{"compound": "Al10AsIn2P7Sb4", "space_group": "Cm, #8", "method": "r2SCAN meta-GGA", "hole eff. mass (directional harmonic avg.) [mₑ]": 0.324}